{"formula": "calcium nitride chloride (Ca₂NCl)", "sg": "R-3m", "xc": "DFT-r2SCAN", "bulk modulus K [GPa]": 65}
{"formula": "Ti₂ZnN", "sg": "Cmcm", "xc": "r2SCAN+DMFT at 600 K, paramagnetic", "DMFT mass enhancement": 1.18, "DMFT electronic specific heat coefficient per formula unit [mJ/(mol K²)]": 5.5, "instantaneous local moment from dynamical mean-field theory [μB]": 1.62, "DMFT local moment m_loc on long timescales [μB]": 0.13, "Eg (DMFT, paramagnetic) [eV]": 0.0}
{"formula": "MnOs₃ (20-21)", "sg": "P6₃/mmc", "xc": "DFT-r2SCAN", "vacuum work function [eV]": 5.03}
{"formula": "perovskite CaRhO₃", "sg": "Pnma", "xc": "DFT-r2SCAN", "E_form [eV atom⁻¹]": -1.89}
{"formula": "cuprous chromite (CuCrO₂)", "sg": "R-3m", "expt.": "bulk modulus 156 GPa (delafossite, powder, 298 K, 3rd-order Birch-Murnaghan fit, high-pressure XRD)", "xc": "r2SCAN+U", "bulk modulus K [GPa]": 170}
{"formula": "YAsS", "sg": "P4/nmm", "xc": "r2SCAN+rVV10", "E_form [eV atom⁻¹]": -1.82}
{"formula": "AgZn₂AlTe₄", "sg": "I-42m", "xc": "AFQMC on the volume (with the RPA's size correction)", "bulk modulus from auxiliary-field quantum Monte Carlo [GPa]": 53.6, "volume from auxiliary-field quantum Monte Carlo [Å3/atom]": 29.34, "AFQMC volume correction [%]": -1.0}
{"formula": "BiAsTeSe₂", "sg": "R3m", "xc": "DFT-HSE06", "E_form [eV atom⁻¹]": -0.18}
{"formula": "Li₄Fe₃Ti₃Sb₂O₁₆", "sg": "P1", "xc": "r2SCAN+U", "magnetic moment [Bohr magnetons per atom]": 0.00}
{"formula": "SmVSb₃", "sg": "Pbcm", "xc": "DFT-r2SCAN", "remark": "4f moments left out", "largest atom-resolved magnetic moment [μB]": 2.04, "spontaneous magnetization [T]": 0.00, "unsigned degree of spin polarisation at EF [%]": 0.00, "E(lowest non-FM order) − E(FM) [meV per magnetic atom]": -92}
{"formula": "C15 ScNi₂ (210)", "case": "treated as non-magnetic", "xc": "DFT-r2SCAN", "surface energy per unit area [J/m²]": 2.12}
{"formula": "LaBi₂O₄Br", "sg": "P2₁/c", "xc": "DFT-r2SCAN", "mean atomic volume [Å3/atom]": 19.2}